With BEEF-vdW, we obtain for Ti4Fe2PdPtSb4 (I-4) (remark: doubtful: it includes the strain energy of another functional's geometry) a ΔE$_{mix}$ vs. I$\bar{4}$2d Ti$_2$FePtSb$_2$ and I$\bar{4}$2d Ti$_2$FePdSb$_2$ of 0.215 meV/atom.